Computed values

We ran LDA on trigonal PbSiC2 in P-3m1 (remark: doubtful: it includes the strain energy of another functional's geometry) and found that its E_f is 1.10 eV atom⁻¹. We ran GGA-PBE on monoclinic ScYN2 in C2/m (remark: doubtful: it includes the strain energy of another functional's geometry) and found that its E_f is -1.75 eV atom⁻¹. We ran PBE+D3(BJ) on trigonal ordered InTe0.25Se0.25S0.5 in P3m1 and found that its E_f is -0.45 eV atom⁻¹. We ran PBE+U on monoclinic LiCoMn2O6 in C2/m and found that its E_f is -1.80 eV atom⁻¹. When trigonal Au2BiAlO4 in P-3m1 is calculated with MACE-MPA-0 (machine-learned potential), the E_f is -1.21 eV atom⁻¹. We ran AM05 on monoclinic Sn2LaNbO6 in C2/m and found that its E_f is -2.25 eV atom⁻¹. When Mg4As2O9 in P-3c1 (P-3c1 order with 50% unlike pairs) is calculated with MACE-MPA-0 (machine-learned potential), the E_f is -2.22 eV atom⁻¹. When hexagonal K2MnF6 is calculated with PBE+U, the E_f is -2.91 eV atom⁻¹. We ran SevenNet-0 (machine-learned potential) on orthorhombic SiZr3O8 in Pmm2 and found that its E_f is -2.99 eV atom⁻¹. We ran revPBE on tetragonal LuTaO4 in P-4m2 and found that its E_f is -2.81 eV atom⁻¹. When rhombohedral ordered HgS0.5Se0.5 in R3m is calculated with GGA-PBE (remark: doubtful), the E_f is -0.16 eV atom⁻¹. When orthorhombic MnCu7Bi4 in Amm2 is calculated with SCAN (remark: doubtful: it includes the strain energy of another functional's geometry), the E_f is 0.15 eV atom⁻¹. When orthorhombic Ni3In3Sb2 in Pmm2 is calculated with GGA-PBE, the E_f is 0.06 eV atom⁻¹. We ran LDA on triclinic Ca2MgH4Sb2O10 in P-1 (remark: doubtful: it includes the strain energy of another functional's geometry) and found that its E_f is -2.07 eV atom⁻¹. We ran GGA-PBEsol on tetragonal Fe8Co7Ni in P4/mmm (remark: doubtful: it includes the strain energy of another functional's geometry) and found that its E_f is -0.01 eV atom⁻¹. When orthorhombic ZrTaSi2 in Pmc2_1 is calculated with PET-OMat-S (machine-learned potential), the E_f is -0.68 eV atom⁻¹.